Computed values

[DD-RSH-CAM] monoclinic ordered Ga0.125Al0.875N [Cm, No. 8], Al-site B, atomically ordered alloy, substitution at the 4b Wyckoff site, 4 neighbouring N atoms, average site–N distance 1.89 Å: maximum stable charge state, q_max = 2 e, minimum stable charge state = 0.00 e